1. single copper adatom at the B-type step edge, with its triangular microfacet, on silver (111): r2SCAN+rVV10 nearest-neighbour distance to Ag at the foot of the step 2.50 Å, Bader net atomic charge at the bottom of the step 0.05 e, magnitude of the Hirshfeld spin moment at the step's foot 0.00 Bohr magnetons